formula	case	functional	remark	result
β-Si3N4 (0001) surface with NH2 and NH densities of 6.0 and 6.0 nm⁻², respectively	reaction N-SiH(NMe2)2* + N2H4 → N-SiH(NMe2)(NHNH2)* + HNMe2 (co-reactant's ligand exchange; following N-H* + SiH(NMe2)3 → N-SiH(NMe2)2* + HNMe2; the grafted Si is bonded to one NH of the surface), cell cross-section 1.50 nm² parallel to the surface	transition-state theory on rev-vdW-DF2//r2SCAN+rVV10	r2SCAN+rVV10 missed its lab check on barriers; a higher saddle may lie on the way	base-10 logarithm of the per-site rate (s⁻¹, per free site) of barrier crossing from the gas at 1 Torr and 100 °C -12.7; base-10 logarithm of the per-site rate (s⁻¹, per free site) of barrier crossing from the gas at 1 Torr and 200 °C -9.7; base-10 logarithm of the per-site rate (s⁻¹, per free site) of barrier crossing from the gas at 1 Torr and 300 °C -7.8; base-10 logarithm of the per-site rate (s⁻¹, per free site) of barrier crossing from the gas at 1 Torr and 400 °C -6.4; log10(k/s⁻¹) from the adsorbed state at 100 °C -7.2; log10(k/s⁻¹) from the adsorbed state at 200 °C -3.1
amorphous mixed oxide of indium, gallium and zinc in the atomic proportions 2:1:1	In atom (bonded to 6 O; 2.58 Å from the defect) at interstitial H (charge +1; as a hydroxyl; nearest metals Zn at 2.4 Å, Ga at 2.5 Å, In at 2.6 Å, In at 2.7 Å and In at 2.7 Å)	HSE06 on r2SCAN geometries	such values missed their lab check, which had only other elements; a learned potential made the glass; the sign means little, as η is near 1	C_Q (e²qQ/h) of ¹¹⁵In -234 MHz
epitaxial Pb film lattice-matched in plane to single-layer WS2	-	r2SCAN+rVV10	this method missed its lab check on wetting	film growth energy per atom for ML 1 with unstrained bulk metal as the reference (negative sign = wetting) 0.54 eV; formation energy per atom of monolayer 2 relative to the unstrained bulk metal 0.10 eV; formation energy per atom of monolayer 3 relative to the unstrained bulk metal 0.19 eV; change in surface free energy from the first ML at 0 K, with the metal chemical potential set to the bulk metal 0.99 J/m2; energy released per atom on forming the first monolayer from free gas-phase atoms (positive if exothermic) 2.56 eV
an isolated pair of neutral Nb and Au atoms	lowest electronic state found, positive if the Au end is positive	scalar-relativistic r2SCAN	-	dipole moment at a separation of 0.8 Å -4.46 D; dipole moment at a separation of 0.9 Å -4.35 D; dipole moment at a separation of 1 Å -4.62 D; dipole moment at a separation of 1.1 Å -4.97 D; dipole moment at a separation of 1.2 Å -5.29 D; dipole moment at a separation of 1.3 Å -5.61 D